Calculated properties

With DLPNO-CCSD(T)/CBS//B3LYP-D4 plus ωB97M-V/SMD solvation, we obtain for the aqueous cleavage of the Si-Ge bond of SiH2F-GeH3 (a cluster model of SiGe) by F⁻ (3 further explicit waters, etchant at 1 mol/L, associative path) (remark: this method missed its lab check; no saddle was found, so a constrained structure stands in for it; in ωB97M-V/SMD it lies below a neighboring minimum, so is no barrier from that side) a G<sub>rel</sub> of the 1st TS (forming Si–F bond, 25 °C, zero at separated reactants) of 32.5 kJ mol⁻¹. With r2SCAN meta-GGA, we obtain for lithium niobate (space group R3c, rhombohedral) (structure type LiNbO<sub>3</sub>, compressive load ∥ [2-1-10], other σ<sub>ij</sub> = 0) a ΔV/V<sub>0</sub> at a compressive strain of 0.8% of -0.4 %, a ΔV/V<sub>0</sub> at a compressive strain of 2% of -1.0 %, a ΔV/V<sub>0</sub> at a compressive strain of 4% of -2.0 %, a ΔV/V<sub>0</sub> at a compressive strain of 6% of -2.9 %, a ΔV/V<sub>0</sub> at a compressive strain of 8% of -3.7 % and a ΔV/V<sub>0</sub> at a compressive strain of 10% of -4.4 %.